Formula; Symmetry; Theory; Remark; Magnetic moment per atom [Bohr magnetons per atom]
Ca4MgN; Cmcm; r²SCAN+rVV10; the magnetic order is undecided; 0.0
Ti; Fm-3m; r²SCAN; the magnetic order is undecided; 0.0
CuPtS2; Pmna; r²SCAN; -; 0.0
MgGeF₆; R-3; r²SCAN+rVV10; -; 0.0